Computed values

compound; space group; method; volume [A^3/atom]
Pd2As3N; P2_1; DFT-PBEsol; 15.8